lanthanum iron oxide (La2Fe3O7) [P21, monoclinic]
functional: r²SCAN, by a search for non-collinear orders
net moment with spins free to turn: 0.00 μB per formula unit